Computed values

Task: estimate the r2SCAN meta-GGA result for RbMn2CrO6 (C2/m).
Answer: magnetic moment 0.00 μ_B/atom

Task: estimate the r²SCAN+U result for sodium tetrafluoroferrate (NaFeF4) (P-1, #2).
Answer: magnetic moment 0.28 μ_B/atom